1. α-cristobalite SiO2(101) with a single-silanol surface concentration of 4.9 × 10¹⁴ cm⁻², reaction O-SiH2(NHtBu)* + N2O → O-SiH(NHtBu)(OH)* + N2 (oxidant's insertion; following O-H* + SiH2(NHtBu)2 → O-SiH2(NHtBu)* + tBuNH2; the grafted Si is bonded to one O of the surface), 1.63 nm² surface cell: rev-vdW-DF2//r2SCAN+rVV10 (remark: not checked against measurements; a lower path may exist) energy barrier relative to the adsorbed reactants 1.91 eV, TS energy relative to isolated reactants 1.66 eV, E(TS) − E(adsorbed products) 5.72 eV, overall Ea (max. rise from any state to a later state, incl. desorption) 1.91 eV